Simulation summary

Calculations on the etch step (*N)2SiF2 + CH3F(g) → (*N)SiF3 + *N(CH3) (CH3F breaking the Si-N back bond; once the site has reacted with 1 HF; the site also has a dative bond to *NH2) on β-Si3N4(0001) with 6.0 × 10¹⁴ F/cm² and 6.0 × 10¹⁴ NH/cm² (1.50 nm² surface cell) with transition-state theory on HSE06-D3(BJ)//r2SCAN+rVV10 (remark: r2SCAN+rVV10 missed its lab check on barriers) yield a decadic logarithm of the barrier-crossing frequency per vacant site in s⁻¹ from the gas at 1 Torr and 25 °C of -41.0, a decadic logarithm of the barrier-crossing frequency per vacant site in s⁻¹ from the gas at 1 Torr and 250 °C of -22.9, a decadic logarithm of the barrier-crossing frequency per vacant site in s⁻¹ from the gas at 1 Torr and 600 °C of -13.0, a log10 of the elementary-step rate constant in s⁻¹ from the adsorbed state at T = 25 °C of -35.2 and a log10 of the elementary-step rate constant in s⁻¹ from the adsorbed state at T = 250 °C of -15.8.
Calculations on a Mo atom occupying a Ti lattice site in antiferrodistortive TiSrO3 (overall spin moment 0 μB when the defect charge is +2, 1 μB when it is +1) with DD-r2SCAN + one-dimensional multiphonon theory with HSE06 coupling (remark: the carrier changes its orbital on the way; depends on the cell's size; may include a distortion of the host itself; depends on where the coupling is taken; such values missed their lab check badly, and real capture can be far faster) yield a hole trapping cross-section at 300 K, direct multiphonon mechanism, trap charge +1 before capture of 4.9e-23 cm².
With PBEsol on HSE06 geometries, we obtain for F on O's site next to Si on Hf's site in monoclinic HfO2 (space group P21/c) (charge 0, spin 1/2, on the O site with 3 Hf at a mean 2.08 Å, about C1 symmetry, nucleus: O with 1 Si at 1.72 Å and 2 Hf at 2.12 to 2.13 Å, 1.72 Å from the atom with the most spin) an isotropic ¹⁷O hyperfine constant A_iso of -31.8 MHz, a uniaxial hyperfine constant b of the oxygen-17 nucleus (A∥ = a + 2b) of -7.68 MHz and a spin-up minus spin-down electron count in the atom's Voronoi cell of 0.050 electrons.
Calculations on an In atom (bonded to 5 O; to 6 O without the defect; 2.59 Å from the defect) at an O vacancy holding two H (charge +2; as one H on metal and a hydroxyl; the missing O was bonded to 3 In and 1 Zn; nearest metals In at 2.2 Å, In at 2.4 Å, Zn at 2.5 Å, In at 3.1 Å and In at 3.2 Å) in amorphous In-Ga-Zn oxide (In:Ga:Zn = 1:3:6) with LAK on r2SCAN geometries (remark: such values missed their lab check, which had only other elements; a learned potential made the glass) yield a C_Q (e²qQ/h) of ¹¹⁵In of 254 MHz.
With DD-r2SCAN, we obtain for a vacancy of Ti in anatase TiO2 (space group I41/amd) (net spin 1 μB at charge -1 and 0 μB at charge -2, in a metastable form at charge -2) (remark: one charge is never the lowest (negative U); the host also self-traps holes; such barriers missed their lab check, and real ones can be far lower) a hole capture barrier from Marcus theory (initial charge state -2) of 0.14 eV.
Calculations on an O atom (neighbours Zn at 1.88 Å (which has 3 O), Zn at 1.95 Å (5 O), Zn at 2.03 Å (4 O), In at 2.18 Å (5 O)) in a-InGaZnO (In:Ga:Zn = 5:1:6) (sample 5, generated by quenching, no defect introduced, smeared by 1 eV, energy axis anchored to the peak position measured for ZnO) with LAK with a full core hole on r2SCAN geometries (remark: such values missed their lab check; a learned potential made the glass) yield an energy position of peak 5 of 5 in the O K-edge X-ray absorption near-edge structure of 545.2 eV.
With r2SCAN+rVV10, we obtain for the reaction P-O + HCl → P-Cl + H-O of one molecule with one P-O bond in borophosphosilicate glass (Si28B6P4O75, B:P:Si = 3:2:14) (attack on P in one PO4 unit, breaking a representative 1.56 Å bond to the O that bridges 1 P and 1 Si at 138°) (remark: not checked against measurements; the glass is a bond-switching model) a pre-reactive complex energy relative to the separated reactants (free molecule and empty glass) of -0.44 eV.
Calculations on gaseous Ir(Me-amd) (name: (N,N'-dimethylacetamidinato)iridium) with G0W0@ωB97X-D3(BJ)//ωB97X-D3(BJ) (remark: not checked against measurements) yield an IE of occupied level 1, numbered from the top with degenerate levels merged of 6.1 eV, an IE of occupied level 2, numbered from the top with degenerate levels merged of 6.1 eV, an IE of occupied level 3, numbered from the top with degenerate levels merged of 6.6 eV, an IE of occupied level 4, numbered from the top with degenerate levels merged of 7.6 eV, an IE of occupied level 5, numbered from the top with degenerate levels merged of 8.7 eV and an IE of occupied level 6, numbered from the top with degenerate levels merged of 11.2 eV.
With r2SCAN ΔSCF, we obtain for an O atom (neighbours Ga at 1.86 Å (which has 4 O), Zn at 2.07 Å (4 O), Zn at 2.19 Å (4 O), In at 2.20 Å (5 O); 2.89 Å from the defect) at an O vacancy (charge 0; the missing O was bonded to 1 In, 1 Ga and 2 Zn; nearest metals Zn at 1.8 Å, In at 1.9 Å, Zn at 1.9 Å, Ga at 2.5 Å and Zn at 3.4 Å) in a-InGaZnO (In:Ga:Zn = 1:1:2) (remark: not checked against measurements; a learned potential made the glass) a XPS chemical shift ΔEb of the O 1s level relative to its mean in the defect-free film of 0.77 eV.
Calculations on Re diffusion in bulk hcp Ru with r2SCAN meta-GGA (remark: this method missed its lab check) yield a relative energy of substitutional Re, referenced to the most stable Re state there of 0.00 eV and a relative stability of the Re_Ru–V_Ru pair (energy above the most stable Re state there) of 2.83 eV.
Calculations on a complex of a N atom occupying an O lattice site and a Hf atom occupying an Y lattice site in cubic Y2O3 (space group Ia-3, cubic) (ground-state structure at each charge state q) with r2SCAN meta-GGA (remark: its two charges lie on unlike sites or axes; not checked against measurements) yield a (0/-) defect level above the top of the valence band of 4.65 eV, a pressure coefficient of the (0/-1) transition level relative to the valence band maximum of 22 meV/GPa and a ∂(E_CBM − ε(0/-1))/∂P of 5 meV/GPa.
With r2SCAN with semicore states, we obtain for an O atom (bonded to 3 In at 2.04 to 2.15 Å) in amorphous In-Zn-O with In:Zn = 5:1 (pristine, quenched model 4) (remark: such values missed their lab check; a learned potential made the glass) a C_Q(¹⁷O) of 5.31 MHz.
With r2SCAN+rVV10, we obtain for the etch step (*O)3SiF + H2O(g) → (*O)2SiF(OH) + *OH (H2O breaking the Si-O back bond; biaxially strained by +2%) on hydroxylated α-cristobalite SiO2(101) (4.9 OH/nm², single silanols) (1.70 nm² surface cell) a Si-O distance at the transition state (a bond that the reaction forms) of 1.79 Å, a O-H distance at the transition state (a bond that the reaction forms) of 1.28 Å, an oxygen–hydrogen separation in the transition state for the bond that breaks of 1.15 angstrom, a silicon–oxygen separation in the transition state for the bond that breaks of 1.85 angstrom and a lower limit on the imaginary-mode frequency νi at the saddle point of 902 1/cm.
With r2SCAN+rVV10//rev-vdW-DF2, we obtain for the reaction Ti(N(CH3)2)2Cl2* + SiCl3* → Ti(N(CH3)2)2Cl* + SiCl4* on Si-terminated C49-TiSi2(021) (axes a < c < b) (remark: the same calculation in rev-vdW-DF2 missed its lab check; further bonds break past the saddle) an activation energy relative to the separately adsorbed reactants of 1.48 eV.
Calculations on a complex of a missing N atom and a Ca atom occupying an Al lattice site in 2H-AlN (charge +1, spin 1/2, about Cs symmetry, nucleus: Al with 3 N at 1.82 to 1.84 Å, 3.75 Å from the atom with the most spin) with DD-PBE0 on HSE06 geometries (remark: the isotropic part lacks core polarization) yield an a_iso(²⁷Al) of -7.15 MHz and a ²⁷Al anisotropic hyperfine constant b (A∥ = a + 2b) of 2.27 MHz.
Calculations on a Ga atom (with a share of the trapped electrons; neighbours O at 1.89, 1.93 and 1.96 Å; nearest metal Ga at 2.52 Å; 1.64 Å from the defect) at an O vacancy with one H 2.8 Å away (charge -1; as H on metal; the missing O was bonded to 3 Ga; the metals nearest to the vacant site are Ga at 1.5 Å, Ga at 1.6 Å, Ga at 2.5 Å, Zn at 3.3 Å and Zn at 3.7 Å) in amorphous Ga-Zn-O with Ga:Zn = 1:2 with LAK on r2SCAN geometries (remark: such values missed their lab check; a learned potential made the glass; metals trap two of the electrons, and in HSE06 such forms are almost never as stable as charge +1; the sign means little, as η is near 1) yield a C_Q(⁷¹Ga) of -22.7 MHz and an asymmetry ηQ of the quadrupole coupling tensor of 0.96.
With RPBE//r2SCAN+rVV10, we obtain for the reaction O-Hf(C5H5)(NMe2)2* + H2O → O-Hf(C5H5)(NMe2)(OH)* + HNMe2 (co-reactant's ligand exchange; following O-H* + HfCp(NMe2)3 → O-Hf(C5H5)(NMe2)2* + HNMe2; the grafted Hf is bonded to two O of the surface) on hydroxylated monoclinic-phase ZrO2 (-111), bridging OH site density 4.5 per nm² (1.33 nm² surface cell) (remark: r2SCAN+rVV10 missed its lab check on barriers; a higher saddle may lie on the way; the barrier may be largely the molecule's release from another site; the path ends above the lowest product, and the step's own rise may be far lower) an overall energy barrier including desorption (largest rise from any state to a later one) of 1.07 eV.
With HSE06 on r2SCAN+rVV10 geometries, we obtain for wurtzite AlN co-doped with Li (8.33% of cation sites) and Hf (16.7% of cation sites) (fully relaxed Al36Hf8Li4N48 supercell, one special quasi-random structure) (remark: this method missed its lab check) a calculated bandgap energy (counting any defect levels) of 2.70 eV.
Calculations on Cr diffusion by exchange with a vacancy in cubic AlSc (space group Pm-3m, cubic) (on the Al sublattice, in a pair with one Al vacancy) with RPBE on r2SCAN geometries (remark: not checked against measurements; the whole cell distorts, so it may depend on the cell's size; an upper bound; activation energies built on it missed their lab check) yield an activation energy for migration in three dimensions of 2.45 eV and a highest saddle-point energy for solute jumps, relative to the most stable solute–vacancy pair of 1.43 eV.
With ωB97M-V/SMD//B3LYP-D4, we obtain for the first intermediate in the aqueous oxidation of the Si-H bond of SiF3-H by H2O2 with NH3 (3 further explicit waters, etchant at 1 mol/L, its parts already together, multistep oxidation; at this point: adduct) a Si(central)–H(leaving) Wiberg index of 0.83, an IAO atomic charge at the Si centre of 1.75 e, a leaving H atom charge (IAO) of -0.25 e and a Wiberg bond index (WBI) for the new Si-O bond of 0.63.
Calculations on an O atom (bonded to 3 Ga; 3.06 Å from the defect) (the higher in coupling of 2 such) at an O vacancy with one H 3.0 Å away (charge -1; as H on metal; the missing O was bonded to 3 Ga; the metals nearest to the vacant site are Ga at 1.5 Å, Ga at 1.8 Å, Ga at 2.3 Å, Ga at 3.2 Å and Ga at 3.5 Å) in amorphous Ga2O3 with HSE06 on r2SCAN geometries (remark: such values missed their lab check; a learned potential made the glass; metals trap two of the electrons) yield a C_Q(¹⁷O) of 5.17 MHz.
With r2SCAN+rVV10, we obtain for a Cl atom (bonded to Si of the surface; one of 2 alike) of reacted MoCl5 (split into Cl3Mo (on Si) and 2 × Cl (on Si)) on clean Si(100)-p(2×2) with buckled dimers (adsorbate coverage of 0.85 per nm²) (remark: other products may be lower) an interatomic distance of the Cl-Si bond (adsorbate to substrate) of 2.07 angstrom and a height relative to the topmost heavy atom of the surface before adsorption of 1.7 angstrom.
Calculations on thermal ALD of Mo on Mo(111) from MoO2I2, then H2 (doses: 10 Pa for 2 s then 100 Pa for 10 s, with 5 s purges) with a mean-field microkinetic model on r2SCAN+rVV10//rev-vdW-DF2 (worse than guessing on published processes) (remark: this model missed its lab check; a real surface may go on oxidising; self-limited growth, with solid MoO2 favoured; the precursor alone deposits more if its residues can form a compound) yield a net GPC (Mo, 300 °C) of 0.82 atoms/nm².
Calculations on the gas-phase ligand-exchange reaction SiBr4 + In(CH3)3 → SiBr3CH3 + In(CH3)2Br with ωB97X-D3(BJ) yield a distance between the Si and Br atoms of the reacting bond in the first reactant of 2.18 angstrom, a Mayer's bond order for the reacting silicon-bromine bond in the first-listed reactant of 1.26, a Hirshfeld stockholder charge of the first reactant's silicon atom of 0.25 e, an internuclear distance of the reacting In–C bond in the second reactant of 2.15 angstrom, a Mayer bond order of the second reactant's reacting indium–carbon bond of 1.03 and a Hirshfeld (stockholder) charge of indium in the second reactant of 0.60 e.
Calculations on the third transition state in the aqueous cleavage of the Ge-Ge bond of Ge(OH)3-GeH3 (a cluster model of germanium) by F⁻ with NH4⁺ (3 further explicit waters, etchant at 1 mol/L, its parts already together, associative path; at this point: H transfer) with B3LYP-D4/C-PCM yield an interatomic distance r(Ge-Ge) for the bond to the departing group of 4.093 angstrom and a magnitude of the imaginary wavenumber of 1342 1/cm.
Calculations on a Tc atom occupying a Mg lattice site in cubic MgO (space group Fm-3m, cubic) (charge +3, spin 1, about D4h symmetry, nucleus: O with 6 Mg at 2.08 to 2.14 Å, 3.6 Å from the atom with the most spin, mean of 8 alike) with DD-PBE0 on HSE06 geometries yield an isotropic ¹⁷O hyperfine constant A_iso of -0.16 MHz, a uniaxial hyperfine constant b of the oxygen-17 nucleus (A∥ = a + 2b) of 0.18 MHz, a ¹⁷O quadrupole coupling constant of -0.16 MHz and a spin-up minus spin-down electron count in the atom's Voronoi cell of 0.000 electrons.
With HSE06 on r2SCAN geometries, we obtain for an In atom (bonded to 6 O; 3.80 Å from the defect) (the lower in coupling of 2 such) at an O vacancy holding one H (charge +1; as H on metal; the missing O was bonded to 3 In; nearest metals In at 2.0 Å, In at 2.3 Å, In at 3.4 Å, In at 3.6 Å and In at 3.8 Å) in amorphous In-Zn-O with In:Zn = 2:1 (remark: such values missed their lab check, which had only other elements; a learned potential made the glass) a C_Q (e²qQ/h) of ¹¹⁵In of -128 MHz.
Calculations on an interstitial Ga atom in densified a-SiO2 (EF = E_CBM − Eg/2) with DD-PBE0 on r2SCAN geometries (remark: not checked against measurements; the glass is a bond-switching model) yield an equilibrium charge state of 1 e.
With r2SCAN meta-GGA, we obtain for an O atom (bonded to 2 In and 1 Ga; 2.85 Å from the defect) at an O vacancy with one H 3.3 Å away (charge -1; as H on metal; the missing O was bonded to 2 Ga and 1 Zn; the metals nearest to the vacant site are Ga at 1.6 Å, In at 2.0 Å, Ga at 2.2 Å, Zn at 3.3 Å and In at 3.7 Å) in a-InGaZnO (In:Ga:Zn = 10:1:1) (remark: such values missed their lab check; a learned potential made the glass; it may ionize in a larger cell; metals trap two of the electrons, and in HSE06 such forms are almost never as stable as charge +1; includes a lasting rearrangement of the glass) a C_Q(¹⁷O) of 5.76 MHz and an asymmetry ηQ of the quadrupole coupling tensor of 0.47.
Calculations on a complex of a C atom occupying a N lattice site and a C atom occupying a N lattice site in cubic BN (space group F-43m, cubic) (charge -1, spin 1/2, about C2v symmetry, nucleus: B with 2 N at 1.55 Å and 2 C at 1.62 Å, 1.62 Å from the atom with the most spin) with PBEsol on HSE06 geometries yield a ¹¹B isotropic HFCC of -11.0 MHz, an A_dip(¹¹B) (A∥ = A_iso + 2A_dip) of 13.1 MHz, a nuclear quadrupole coupling constant of ¹¹B of -0.53 MHz and a spin-up minus spin-down electron count in the atom's Voronoi cell of 0.116 electrons.
Calculations on a surface Ti atom (bonded to 5 N, and to O of the adsorbate; 0.2 Å above the adsorbate-free surface's top heavy atom) beside the adsorbed product of the step MeOH → OMe* + H* (MeOH dissociates at a bond to H) on bare TiN (100) substrate (adsorbate coverage of 0.86 per nm²) with PBEsol ΔSCF on r2SCAN+rVV10 geometries (remark: its lab check passed, but had no case like this; the program warned about the relaxation's electronic state; the product may have lower forms) yield a binding energy offset of the titanium 2p3/2 photoemission peak from the substrate's own peak of 0.74 eV.
With PBE0-D3(BJ)//ωB97X-D3(BJ), we obtain for the reactant adduct in the vapor-phase ligand-exchange step SiH2ClCH3 + Al(CH3)3 → SiH2(CH3)2 + Al(CH3)2Cl (spin singlet) (remark: not checked against measurements) a H_rel (298 K, separated reactants as zero) of -30.6 kJ mol⁻¹.